Calculated properties

r²SCAN predicts that a neutral Si vacancy defect (site 1 of 3) in tetragonal Cu4Ca2Si3P (P4mm) (30-atom supercell) has an average outward displacement of the defect's nearest neighbors of 0.066 Å and a largest host-atom relaxation distance of 0.083 Å.
PBEsol predicts that a neutral N vacancy defect in trigonal U2N2S (P-3m1) (30-atom supercell) has an average outward displacement of the defect's nearest neighbors of 0.084 Å and a largest host-atom relaxation distance of 0.174 Å.
r²SCAN predicts that a neutral Ge vacancy defect (next to 4 Ge) in cubic Ge7C (P-43m) (32-atom supercell) has an average outward displacement of the defect's nearest neighbors of -0.348 Å and a largest host-atom relaxation distance of 0.400 Å.
r²SCAN predicts that a neutral Sc-on-Ga antisite defect (site 2 of 3) in orthorhombic Ga3PdSc4 (Pmm2) (32-atom supercell) has an average outward displacement of the defect's nearest neighbors of 0.140 Å and a largest host-atom relaxation distance of 0.338 Å.
r²SCAN predicts that a neutral Sc vacancy defect (5-fold site) in rhombohedral Sc8As3PTe3 (R-3m) (30-atom supercell) has an average outward displacement of the defect's nearest neighbors of 0.016 Å and a largest host-atom relaxation distance of 0.127 Å.
r²SCAN gives a neutral Zn-on-Mg antisite defect in hexagonal ZnCu3Mg2 (P6_3/mmc) (36-atom supercell) an average outward displacement of the defect's nearest neighbors of -0.023 Å and a largest host-atom relaxation distance of 0.087 Å.
r²SCAN gives a neutral Bi-on-Au antisite defect (site 2 of 4) in monoclinic BiCu4Au8 (C2/m) (26-atom supercell) an average outward displacement of the defect's nearest neighbors of 0.080 Å and a largest host-atom relaxation distance of 0.258 Å.
r²SCAN gives a neutral Ti vacancy defect in trigonal ordered Hf0.5Ti1.5C (P-3m1) (36-atom supercell) an average outward displacement of the defect's nearest neighbors of 0.132 Å and a largest host-atom relaxation distance of 0.139 Å.
HSE06 predicts that a neutral O vacancy (site 3 of 3) in Sr2AlBiO6 (P21/c) (40-atom cell) has an average outward displacement of the defect's nearest neighbors of 0.020 Å and a largest host-atom relaxation distance of 0.289 Å.
HSE06 gives a neutral Se vacancy defect (3-fold site) in monoclinic ZrTl2Se3 (P2_1/m) (24-atom supercell) an average outward displacement of the defect's nearest neighbors of 0.290 Å and a largest host-atom relaxation distance of 0.334 Å.
PBEsol predicts that a neutral Te vacancy defect (site 1 of 3) in monoclinic ordered GeSe0.25Te0.75 (Cm) (32-atom supercell) has an average outward displacement of the defect's nearest neighbors of -0.261 Å and a largest host-atom relaxation distance of 0.704 Å.
r²SCAN gives a neutral Nb-on-Pt antisite defect (site 1 of 2) in tetragonal CuPt4Nb5 (P4/mmm) (40-atom supercell) an average outward displacement of the defect's nearest neighbors of 0.017 Å and a largest host-atom relaxation distance of 0.070 Å.
PBEsol predicts that a neutral Al vacancy defect in hexagonal AlInLa (P-6m2) (36-atom supercell) (remark: doubtful: the cell's symmetry or starting geometry may have kept it from a lower structure) has an average outward displacement of the defect's nearest neighbors of -0.098 Å and a largest host-atom relaxation distance of 0.442 Å.
r²SCAN gives a neutral Hf vacancy defect in hexagonal InZr3Hf3 (P6_3/m) (28-atom supercell) an average outward displacement of the defect's nearest neighbors of 0.005 Å and a largest host-atom relaxation distance of 0.157 Å.
r2SCAN+D3(BJ) gives a neutral Te-on-In antisite defect (site 2 of 7) in trigonal GaIn7Te3Se5 (P3m1) (48-atom supercell) an average outward displacement of the defect's nearest neighbors of 0.115 Å and a largest host-atom relaxation distance of 0.703 Å.
r²SCAN predicts that a neutral Ge-on-Sn antisite in Si4Ge3Sn (Pmm2) (32-atom cell) has an average outward displacement of the defect's nearest neighbors of -0.134 Å and a largest host-atom relaxation distance of 0.134 Å.
PBEsol gives a neutral Se-on-Bi antisite defect in tetragonal Bi2MnSe4 (I4_1/amd) (28-atom supercell) an average outward displacement of the defect's nearest neighbors of -0.115 Å and a largest host-atom relaxation distance of 0.265 Å.
r²SCAN gives a neutral Ta vacancy defect (site 2 of 3) in tetragonal Nb4Ta3Zr (P4/mmm) (32-atom supercell) an average outward displacement of the defect's nearest neighbors of -0.179 Å and a largest host-atom relaxation distance of 0.241 Å.
r²SCAN predicts that a neutral Sc vacancy defect (13-fold site) in monoclinic Pd2Sc3Ge4 (C2/m) (27-atom supercell) has an average outward displacement of the defect's nearest neighbors of -0.031 Å and a largest host-atom relaxation distance of 0.123 Å.
r²SCAN gives a neutral Ga-on-La antisite defect in tetragonal Ga7AuLa2 (P-4m2) (30-atom supercell) an average outward displacement of the defect's nearest neighbors of -0.014 Å and a largest host-atom relaxation distance of 0.069 Å.
r²SCAN predicts that a neutral Se-on-S antisite (site 1 of 3) in Mg2Zn2S3Se (Pm) (32-atom cell) has an average outward displacement of the defect's nearest neighbors of 0.090 Å and a largest host-atom relaxation distance of 0.100 Å.
r²SCAN predicts that a neutral C vacancy defect (site 1 of 5) in trigonal TiSi3TaC5 (P3m1) (40-atom supercell) has an average outward displacement of the defect's nearest neighbors of -0.139 Å and a largest host-atom relaxation distance of 0.207 Å.
r²SCAN gives a neutral Au vacancy defect (8-fold site) in rhombohedral Au3RhCa4 (R-3m) (32-atom supercell) an average outward displacement of the defect's nearest neighbors of 0.008 Å and a largest host-atom relaxation distance of 0.024 Å.
r²SCAN gives a neutral Si vacancy defect (site 3 of 5) in tetragonal GeSi2 (P-4m2) (48-atom supercell) an average outward displacement of the defect's nearest neighbors of -0.116 Å and a largest host-atom relaxation distance of 0.220 Å.
r²SCAN predicts that a neutral Ga vacancy defect (site 5 of 5) in monoclinic Ga5In2P2As5 (Cm) (42-atom supercell) has an average outward displacement of the defect's nearest neighbors of -0.238 Å and a largest host-atom relaxation distance of 0.366 Å.
HSE06 gives a neutral Nb-on-Ta antisite (site 1 of 2) in Ta2NbVO10 (Amm2) (28-atom cell) an average outward displacement of the defect's nearest neighbors of -0.003 Å and a largest host-atom relaxation distance of 0.016 Å.
r²SCAN gives a neutral C vacancy defect in monoclinic ZnHf2C (P2_1/m) (32-atom supercell) an average outward displacement of the defect's nearest neighbors of 0.037 Å and a largest host-atom relaxation distance of 0.072 Å.
HSE06 gives a neutral Se vacancy defect (site 3 of 3) in trigonal ordered ZnS0.25Se0.75 (P3m1) (32-atom supercell) an average outward displacement of the defect's nearest neighbors of -0.160 Å and a largest host-atom relaxation distance of 0.773 Å.
r²SCAN gives a neutral Zn vacancy defect (next to 3 Si) in hexagonal Zn2Ca2SiGe (P-6m2) (24-atom supercell) an average outward displacement of the defect's nearest neighbors of 0.031 Å and a largest host-atom relaxation distance of 0.074 Å.
r²SCAN gives a neutral In vacancy defect in orthorhombic ordered In0.5Sc0.5N (Pmc2_1) (32-atom supercell) an average outward displacement of the defect's nearest neighbors of 0.182 Å and a largest host-atom relaxation distance of 0.210 Å.
r²SCAN predicts that a neutral Cu vacancy defect (site 1 of 3) in eta2-CuAl (30-atom supercell) has an average outward displacement of the defect's nearest neighbors of -0.055 Å and a largest host-atom relaxation distance of 0.141 Å.
r²SCAN gives a neutral Y vacancy defect in tetragonal Rh2RuYC (P4/mmm) (30-atom supercell) an average outward displacement of the defect's nearest neighbors of -0.027 Å and a largest host-atom relaxation distance of 0.058 Å.